* 2×1-reconstructed Si0.5Ge0.5(100) surface, one Cl per dimer atom, etch step (*Si)SiCl3 → *SiCl + SiCl2(g) (SiCl2 leaving; once the site has reacted with 2 HCl), 1.22 nm² slab cell: transition-state theory on r2SCAN+rVV10 (remark: this method missed its lab check on barriers; includes the strain of a crowded layer; one random arrangement of the alloy) log10 of the rate constant of crossing the barrier in s⁻¹ (25 °C) -14.5, log10 of the rate constant of crossing the barrier in s⁻¹ (250 °C) -2.6, log10 of the rate constant of crossing the barrier in s⁻¹ (600 °C) 3.7